TASK run on SiO2 on Si(001) under 1.5% biaxial tension, Si dangling bond (backed by three Si, a centre of the Pb family) near the interface, z = 0.9 Å into Si, with z = 0 at interface 1 (remark: one site in one model; shallow levels aren't counted) finished: stable defect charge at EF − EV = 0, with EV that of Si = 0.00 e, stable charge state at the Si CBM = -1 e